DFT results

HSE run on Y5PdCu4 (P4/mmm, tetragonal), (110) surface, 7.3 Å film (remark: doubtful: it includes the strain energy of another functional's geometry) finished: surface energy per unit area = 1.17 J/m²
optB86b-vdW run on defect wurtzite HC2N3, (110) surface, 3.9 Å film (remark: doubtful: it includes the strain energy of another functional's geometry) finished: surface energy per unit area = 0.60 J/m²
r²SCAN+SOC run on Hf2Zr2C3 (P-1, triclinic), (001) surface, 11.2 Å film (remark: doubtful: it includes the strain energy of another functional's geometry) finished: surface energy per unit area = 2.17 J/m²
LDA run on MgCdZn2Te4 (R3m), (11-20) surface, 4.4 Å film (remark: doubtful: it includes the strain energy of another functional's geometry) finished: surface energy per unit area = 0.39 J/m²
HSE run on Mg2NF (I41/amd), (110) surface, 7.4 Å film finished: surface energy per unit area = 2.28 J/m²
r²SCAN+D3(BJ) run on HfS2 (Fd-3m, cubic), (001) surface, 5.1 Å film finished: surface energy per unit area = 0.73 J/m²
PET-OMAD-S (machine-learned potential) run on CdCN2 (R-3m, rhombohedral), (11-20) surface, 8.8 Å film finished: surface energy per unit area = 0.47 J/m²
GGA-PBEsol run on NiTeS2 (R-3m), (11-20) surface, 5.1 Å film finished: surface energy per unit area = 0.48 J/m²
r²SCAN+D3(BJ)-ATM run on BeCdSe2 (Pmc2_1, orthorhombic), (010) surface, 13.9 Å film finished: surface energy per unit area = 0.55 J/m²
r²SCAN run on Ba3Sc2Bi4 (C2/m, monoclinic), (010) surface, 9.9 Å film finished: surface energy per unit area = 0.65 J/m²
HSE run on Mn2Fe5 (P-1, triclinic), (100) surface, 8.7 Å film (remark: doubtful: it includes the strain energy of another functional's geometry) finished: surface energy per unit area = 1.92 J/m²
SevenNet-l3i5 (machine-learned potential) run on NaBa2RuO6 (Fm-3m, cubic), (110) surface, 5.8 Å film finished: surface energy per unit area = 0.56 J/m²
SOGGA run on SnGe8C (R3m, rhombohedral), (11-20) surface, 7.9 Å film (remark: doubtful: it includes the strain energy of another functional's geometry) finished: surface energy per unit area = 0.75 J/m²
GGA-PBEsol run on Cs4RuO4 (I4/m), (100) surface, 17.0 Å film (remark: not the ground state) finished: surface energy per unit area = 0.33 J/m²
HSE run on InTaO4 (C2/m, monoclinic), (001) surface, 6.6 Å film finished: surface energy per unit area = 1.17 J/m²
GGA-PBEsol run on Mg3La3PdAu2 (P-62m), (10-10) surface, 6.7 Å film finished: surface energy per unit area = 1.09 J/m²
r²SCAN run on HfZrSn (Pnma, orthorhombic), (001) surface, 13.6 Å film finished: surface energy per unit area = 1.77 J/m²
HSE12 run on CsKZn2As2 (P-3m1, trigonal), (11-20) surface, 8.4 Å film (remark: doubtful: it includes the strain energy of another functional's geometry) finished: surface energy per unit area = 0.39 J/m²
HSE run on CaAg2In (Fm-3m), (110) surface, 7.3 Å film (remark: doubtful: it includes the strain energy of another functional's geometry) finished: surface energy per unit area = 0.68 J/m²
r²SCAN run on Cs2TcBr6 (Fm-3m, cubic), (110) surface, 3.7 Å film finished: surface energy per unit area = 0.14 J/m²
r²SCAN run on Rh2Pd13 (P-1, triclinic), (001) surface, 7.6 Å film finished: surface energy per unit area = 2.11 J/m²
GGA-PBEsol run on V2Rh3 (Immm), (010) surface, 5.4 Å film (remark: doubtful: the cell's symmetry or starting geometry may have kept it from a lower structure) finished: surface energy per unit area = 3.12 J/m²
GGA-PBEsol run on Hf2NiCu3Al2 (P3m1), (11-20) surface, 6.2 Å film finished: surface energy per unit area = 2.11 J/m²
GGA-PBEsol run on Hg3SSe2 (Cmc2_1, orthorhombic), (100) surface, 12.8 Å film finished: surface energy per unit area = 0.17 J/m²
MS-B86bl run on Sc4Pd2Al (R-3m), (0001) surface, 14.7 Å film finished: surface energy per unit area = 0.93 J/m²
r²SCAN run on BaCeN2 (P6_3/mmc, hexagonal), (11-20) surface, 3.6 Å film finished: surface energy per unit area = 0.57 J/m²
PET-MAD-S 1.6 (machine-learned potential) run on IrPTe (Pbca), (001) surface, 6.1 Å film finished: surface energy per unit area = 0.73 J/m²
PET-OMat-S (machine-learned potential) run on Ca2BiS (R-3m), (11-20) surface, 8.0 Å film finished: surface energy per unit area = 0.61 J/m²
PET-MAD-S 1.6 (machine-learned potential) run on BaPbF6 (R-3, rhombohedral), (11-20) surface, 3.7 Å film finished: surface energy per unit area = 0.32 J/m²
optPBE-vdW run on Cd3Zn2S2Se3 (R3m), (11-20) surface, 4.1 Å film (remark: doubtful: it includes the strain energy of another functional's geometry) finished: surface energy per unit area = 0.34 J/m²
HSE run on MgAuBiTe3 (P21/m), (110) surface, 7.8 Å film (remark: doubtful: it includes the strain energy of another functional's geometry) finished: surface energy per unit area = 0.04 J/m²
PET-OMAD-S (machine-learned potential) run on Y4HfN5 (I4/m, tetragonal), (110) surface, 16.0 Å film finished: surface energy per unit area = 1.75 J/m²